According to optB88-vdW//rev-vdW-DF2, the elementary step *NH$_3$ + *I → *NH$_2$ + *HI on the Si-terminated RhSi(011) surface (MnP structure, b < a < c) (remark: not checked against measurements) has a reaction energy (each species adsorbed separately) of 1.15 eV.
At the RPBE//rev-vdW-DF2 level, the reaction MoH2(EtCp)2* + O* → MoH2(cyclo[C(CH2CH2)CHCHCHCH])(EtCp)* + OH* on Mo(110) (remark: this method puts whole depositions too far uphill) shows a reaction energy (each species adsorbed separately) of 0.95 eV.
At the rev-vdW-DF2 level, *RhF$_5$ + *AlH$_3$F → *RhHF$_5$ + *AlH$_2$F on the mixed Al/Rh-terminated RhAl(110) surface (remark: this method puts whole depositions too far uphill; the surface itself rearranges) shows a reaction energy (each species adsorbed separately) of 1.36 eV.
According to rev-vdW-DF2//r2SCAN+rVV10, the etch step H(g) → H (on its neighbour Ge), with the surface's Si-Ge parted (the first reaction of H• near the Si-Ge back bond of (*Ge)2(*GeH)SiH; Ge in place of three of the site's Si neighbours) on silicon (100)-(2×1) with a single hydrogen on each dimer atom (1.18 nm² cell) (remark: not checked against measurements) has a reaction energy (from the separated reactants to the product) of -0.98 eV.
According to RPBE//r2SCAN+rVV10, the etch step (*Si)2(*SiH)GeH + F2(g) → (*Si)2GeHF + *SiHF (F2 breaking the Ge-Si dimer bond) on Si$_{0.5}$Ge$_{0.5}$(100)-(2×1), with one H on each dimer atom (at a site where one Ge atom starts bonded to H at 1.54, Si at 2.40, Si at 2.41, Si at 2.44 Å, 1.22 nm² cell) (remark: not checked against measurements; one random arrangement of the alloy) has a reaction energy (from the separated reactants to the product) of -6.18 eV and a reaction energy (from the separated reactants to the product, at the best site found) of -6.31 eV.
According to ωB97M-V//r2SCAN+rVV10, the reaction C5H13O2Si* + H* → C3H8 + C2H6O2Si* at a full inhibitor layer of trimethoxy(propyl)silane (bound by Si(nPr)(OMe)3 + H* → SiC5H13O2* + CH4O; 2.0 per nm²) on amorphous TiO$_2$ with 4.1 OH/nm² (1.46 nm² cell) (remark: r2SCAN+rVV10 missed its lab check on layers' densities and losses; one patch of a glass that a learned potential made; other bonds change too) has a reaction energy (to the adsorbed products) of 0.09 eV, a reaction energy (to the separated products) of 0.42 eV and a desorption energy of the gaseous product of 0.33 eV.
At the optB88-vdW//rev-vdW-DF2 level, the splitting of N$_2$H$_4$* into 2 NH$_2$* on the ruthenium (0001) facet bearing an acetylacetonate (acac) adlayer of 2.5 ligands per nm² (1.59 nm² cell, acac: acetylacetonate) (remark: not checked against measurements) shows a reaction energy (each species adsorbed separately) of -1.04 eV.
According to rev-vdW-DF2, dissociation of adsorbed CH$_3$NHCH into CH$_3$NHC* and H* on Si-terminated CoSi$_2$(111) (remark: not checked against measurements) has a reaction energy (each species adsorbed separately) of 0.07 eV.
At the rev-vdW-DF2//r2SCAN+rVV10 level, the reaction Hf(OtBu)4 → C16H35HfO4* + H* (by C-H scission; Hf(OtBu)4 = tetrakis(tert-butoxo)hafnium) on bare Pt(111) (1.67 nm² cell) (remark: not checked against measurements; its electronic state is in doubt) shows a reaction energy (from the separated reactants to the adsorbed products) of -1.96 eV.
According to optB88-vdW//rev-vdW-DF2, WBr5(a) + Si(CH3)3(a) → WBr4(a) + SiBr(CH3)3(a) on a W(110) surface (remark: this method puts whole depositions too far uphill) has a reaction energy (each species adsorbed separately) of 0.34 eV.
At the HSE06-D3(BJ)//r2SCAN+rVV10 level, the reaction Si (adatom) + Ga (top layer) → Si (top layer) + Ga (adatom) (an adatom's exchange into the top layer) on bare GaSb(110) surface (1.58 nm² cell) (remark: not checked against measurements) shows a reaction energy of -0.71 eV.
At the optB88-vdW//rev-vdW-DF2 level, the Ta(NH$_3$)F$_4$*-to-Ta(NH$_2$)(HF)F$_3$* step on an ε-TaN(10$\bar{1}$1) slab terminated by N atoms (remark: this method puts whole depositions too far uphill) shows a reaction energy (each species adsorbed separately) of 0.94 eV.
At the HSE06-D3(BJ)//r2SCAN+rVV10 level, the reaction O-H* + O-TaCl4* → (O)2TaCl3* + HCl (later ligand exchange; following O-H* + TaCl5 → O-TaCl4* + HCl; the grafted Ta is bonded to one O and one OH of the surface) on amorphous SiO$_2$ with 4.1 OH/nm² (1.45 nm² cell) (remark: not checked against measurements; one patch of a glass that a learned potential made) shows a reaction energy (to the separated products) of 0.81 eV, a reaction energy (to the separated products, at the best site found) of 0.68 eV, a reaction energy (to the adsorbed products, before desorption) of 0.40 eV and a desorption energy of the gaseous product of 0.41 eV.
At the optB88-vdW//rev-vdW-DF2 level, SiCl$_2$N(CH$_3$)$_2$(a) → N(CH$_3$)$_2$(a) + SiCl$_2$(a) at the Si-terminated NbSi$_2$(10$\bar{1}$2) surface (remark: not checked against measurements) shows a reaction energy (each species adsorbed separately) of 0.19 eV.
At the r2SCAN+rVV10 level, the etch step XeF2(g) → F (on 3 Cu) + XeF (on 2 Cu) (XeF2 breaking its Xe-F bond) on uncovered Cu(111) surface (0.88 nm² cell) (remark: not checked against measurements) shows a reaction energy (from the separated reactants to the product) of -2.24 eV.
According to RPBE//rev-vdW-DF2, surface decomposition of (CH$_3$)$_3$CNH* to (CH$_3$)$_3$CN* + H* on the Si termination of tetragonal-phase MoSi$_2$(112) (remark: not checked against measurements) has a reaction energy (each species adsorbed separately) of 0.26 eV.
According to rev-vdW-DF2, the reaction CH* → C* + H* on Al-terminated θ-CuAl2(001) (remark: not checked against measurements) has a reaction energy (each species adsorbed separately) of 1.11 eV.
At the r2SCAN+rVV10//rev-vdW-DF2 level, *Mo(NH$_3$)F$_3$ → *Mo(NH$_2$)(HF)F$_2$ on β-Mo$_2$N(001) (Mo/N termination) (remark: this method puts whole depositions too far uphill) shows a reaction energy (each species adsorbed separately) of 1.02 eV.
At the RPBE//rev-vdW-DF2 level, the surface reaction CoF(ads) → Co(ads) + F(ads) on Co(0001) (remark: this method puts whole depositions too far uphill) shows a reaction energy (each species adsorbed separately) of 0.58 eV.
At the r2SCAN+rVV10//rev-vdW-DF2 level, SiHI$_2$* → SiI$_2$* + H* on the Si-terminated C54-TiSi$_2$(111) surface (remark: not checked against measurements) shows a reaction energy (each species adsorbed separately) of -0.11 eV.
At the optB88-vdW//rev-vdW-DF2 level, the reaction CO* → C* + O* on Si-terminated Mo$_3$Si(110) (remark: not checked against measurements) shows a reaction energy (each species adsorbed separately) of 0.70 eV.
At the optB88-vdW//rev-vdW-DF2 level, the TiI4* + SiH3* → TiI3* + SiH3I* step on the (0001) surface of Ti5Si3 with mixed Si/Ti termination (remark: this method puts whole depositions too far uphill; its magnetic state may differ from rev-vdW-DF2's; the program warned about an electronic state; an adsorbate has partly split) shows a reaction energy (each species adsorbed separately) of -0.64 eV.
At the RPBE//rev-vdW-DF2 level, detachment of CH$_2$CHCHCH from surface-bound Rh(CH$_2$CHCHCH), with both CH$_2$CHCHCH and Rh staying adsorbed, on Rh(111) (remark: this method puts whole depositions too far uphill) shows a reaction energy (each species adsorbed separately) of 0.22 eV.
According to r2SCAN+rVV10//rev-vdW-DF2, AlCl3(a) → AlCl2(a) + Cl(a) on IrAl(110)-Al/Ir (remark: this method puts whole depositions too far uphill) has a reaction energy (each species adsorbed separately) of -0.01 eV.
At the r2SCAN+rVV10//rev-vdW-DF2 level, the reaction H2O* + O* → 2 OH* on Si-terminated PtSi(011) (axes b < a < c) (remark: not checked against measurements; the surface itself rearranges) shows a reaction energy (each species adsorbed separately) of -2.17 eV.
At the optB88-vdW//rev-vdW-DF2 level, the elementary step CH$_3$NCH* → CH$_3$NC* + H* on the Ni-terminated (100) surface of δ-Ni$_2$Si (axes b < a < c) (remark: not checked against measurements) shows a reaction energy (each species adsorbed separately) of 0.36 eV.
At the ωB97M-V//r2SCAN+rVV10 level, the reaction O-H* + O-GaEt2* → (O)2GaEt* + C2H6 (later ligand exchange; following O-H* + GaEt3 → O-GaEt2* + C2H6; the grafted Ga is bonded to one O and one OH of the surface) on hydroxylated (0001) surface of α-Al$_2$O$_3$ with a bridging OH density of 15.3 nm⁻² (1.37 nm² cell) (remark: not checked against measurements) shows a reaction energy (to the separated products) of -0.18 eV, a reaction energy (to the separated products, at the best site found) of -0.77 eV, a reaction energy (to the adsorbed products, before desorption) of -0.52 eV and a desorption energy of the gaseous product of 0.34 eV.
According to rev-vdW-DF2, the reaction CH3CH2CH3* → CH3CH2CH2* + H* on Ni(111) (remark: not checked against measurements) has a reaction energy (each species adsorbed separately) of 0.08 eV.
According to r2SCAN+rVV10//rev-vdW-DF2, the reaction Co(PF3)* → Co* + PF3* on Co/Si-terminated CoSi(100) precovered with 15.4 Si per nm² (1.17 nm² cell) (remark: this method puts whole depositions too far uphill; the surface itself rearranges; the layer rearranges into a higher form than its reference, and a lower one may exist; the slab's lower magnetic state isn't used) has a reaction energy (each species adsorbed separately) of 0.58 eV.
According to rev-vdW-DF2 on r2SCAN+rVV10 geometries, the reaction Si-O + HF → Si-F + H-O of one molecule with one Si-O bond in MgSiO$_3$ (amorphous) (at one 1.7 Å bond picked as typical, with the attacked Si bonded to 4 O, and the leaving O to 2 Si and 1 Mg at angles of 110° and 111° to the bond) (remark: the same calculation in r2SCAN+rVV10 missed its lab check on reaction energies; a learned potential made the glass; other bonds change too; the search is unsure in glasses with a metal; the search may have missed a lower form) has a reaction energy (from the free gas and the empty glass, negative if favourable) of -0.88 eV.
At the rev-vdW-DF2 level, the reaction CHCC* → CCC* + H* on Ni/Si-terminated NiSi(111) (remark: not checked against measurements) shows a reaction energy (each species adsorbed separately) of 0.65 eV.
At the rev-vdW-DF2 level, the elementary step N$_2$H$_4$* → NH$_2$NH* + H* on NH-covered Ir(111) with 7.8 preadsorbed NH per nm² (1.03 nm² cell) (remark: not checked against measurements; the layer rearranges into a higher form than its reference, and a lower one may exist) shows a reaction energy (each species adsorbed separately) of -0.01 eV.